optB86b-vdW+SOC predicts that NiGaSnSiO6 (space group R3, No. 146) (remark: doubtful: it includes the strain energy of another functional's geometry) has a mixing energy relative to NiGaSi2O6 and NiGaSn2O6 in the R3 structure of 54.34 meV atom⁻¹.